Formula  Symmetry  Method  Result
ScMgRh₄  F-43m, cubic  r2SCAN  number of 3d electrons per scandium atom in filled states 1.7; barycentre of the filled part of the Sc 3d band referenced to the Fermi energy -2.22 eV; number of 4d electrons per rhodium atom in filled states 8.4; barycentre of the filled part of the Rh 4d band referenced to the Fermi energy -2.68 eV
Cu₂InSe₂S  Cc, monoclinic  r2SCAN  number of 3d electrons per copper atom in filled states 9.6; barycentre of the filled part of the Cu 3d band referenced to the Fermi energy -2.20 eV; number of 5s electrons per indium atom in filled states 1.0; barycentre of the filled part of the In 5s band referenced to the Fermi energy -6.50 eV; number of 5p electrons per indium atom in filled states 1.5; number of 4p electrons per selenium atom in filled states 4.7
Y2Pd5Ge2  P4/mmm  r2SCAN  number of 4d electrons per yttrium atom in filled states 1.9; barycentre of the filled part of the Y 4d band referenced to the Fermi energy -2.86 eV; number of 4d electrons per palladium atom in filled states 9.3; barycentre of the filled part of the Pd 4d band referenced to the Fermi energy -3.32 eV; number of 4s electrons per germanium atom in filled states 1.3; barycentre of the filled part of the Ge 4s band referenced to the Fermi energy -9.55 eV
La₅In₃S  P-1, triclinic  r2SCAN  number of 5p electrons per indium atom in filled states 2.2; barycentre of the filled part of the In 5p band referenced to the Fermi energy -1.11 eV; number of 3p electrons per sulfur atom in filled states 4.4; barycentre of the filled part of the S 3p band referenced to the Fermi energy -4.31 eV
HfGe₂  Cmcm, orthorhombic  r2SCAN  number of 5d electrons per hafnium atom in filled states 3.2; barycentre of the filled part of the Hf 5d band referenced to the Fermi energy -3.30 eV; number of 4s electrons per germanium atom in filled states 1.3; barycentre of the filled part of the Ge 4s band referenced to the Fermi energy -9.30 eV; number of 4p electrons per germanium atom in filled states 2.7; barycentre of the filled part of the Ge 4p band referenced to the Fermi energy -4.13 eV
GdYO₃  Pnma, orthorhombic  r2SCAN  number of 4d electrons per yttrium atom in filled states 1.2; occupied Y 4d band center relative to the valence band maximum -2.14 eV; number of 5d electrons per gadolinium atom in filled states 1.2; occupied Gd 5d band center relative to the valence band maximum -2.33 eV; number of 4f electrons per gadolinium atom in filled states 7.1; occupied Gd 4f band center relative to the valence band maximum -1.74 eV
Nb₂Se  C2/m, monoclinic  r2SCAN  number of 4d electrons per niobium atom in filled states 4.2; barycentre of the filled part of the Nb 4d band referenced to the Fermi energy -2.32 eV; number of 4p electrons per selenium atom in filled states 4.3; barycentre of the filled part of the Se 4p band referenced to the Fermi energy -4.99 eV
Y₆GaP₂Se₃  C2/m, monoclinic  r2SCAN  number of 4d electrons per yttrium atom in filled states 2.0; number of 4s electrons per gallium atom in filled states 1.2; barycentre of the filled part of the Ga 4s band referenced to the Fermi energy -6.07 eV; number of 4p electrons per gallium atom in filled states 2.5; barycentre of the filled part of the Ga 4p band referenced to the Fermi energy -1.16 eV; number of 3p electrons per phosphorus atom in filled states 4.0
NaAl(AsO₄)F  C2/c, monoclinic  r2SCAN  number of 3p electrons per aluminum atom in filled states 0.6; occupied Al 3p band center relative to the valence band maximum -4.86 eV; number of 4s electrons per arsenic atom in filled states 0.5; occupied As 4s band center relative to the valence band maximum -8.62 eV; number of 4p electrons per arsenic atom in filled states 1.2; occupied As 4p band center relative to the valence band maximum -4.75 eV
VO(AsO₄)  Pnma, orthorhombic  r2SCAN  number of 3d electrons per vanadium atom in filled states 2.9; occupied V 3d band center relative to the valence band maximum -3.51 eV; number of 4s electrons per arsenic atom in filled states 0.5; occupied As 4s band center relative to the valence band maximum -8.67 eV; number of 4p electrons per arsenic atom in filled states 1.1; occupied As 4p band center relative to the valence band maximum -4.87 eV
Hf₄RuCu  P4/mmm, tetragonal  r2SCAN  number of 5d electrons per hafnium atom in filled states 3.1; barycentre of the filled part of the Hf 5d band referenced to the Fermi energy -1.74 eV; number of 4d electrons per ruthenium atom in filled states 7.4; barycentre of the filled part of the Ru 4d band referenced to the Fermi energy -2.57 eV; number of 3d electrons per copper atom in filled states 9.7; barycentre of the filled part of the Cu 3d band referenced to the Fermi energy -3.34 eV
Pd₁₂GeBi₃  P4/mmm, tetragonal  r2SCAN  number of 4d electrons per palladium atom in filled states 9.3; barycentre of the filled part of the Pd 4d band referenced to the Fermi energy -3.01 eV; number of 4s electrons per germanium atom in filled states 1.5; barycentre of the filled part of the Ge 4s band referenced to the Fermi energy -8.98 eV; number of 4p electrons per germanium atom in filled states 2.5; barycentre of the filled part of the Ge 4p band referenced to the Fermi energy -4.70 eV